PuPoO4 (space group I41/amd) was studied in r2SCAN+U, where its energy separation between the spin-up and spin-down valence band maxima equals 0.45 eV and its opposite-spin CBM relative to the overall CBM equals 0.98 eV.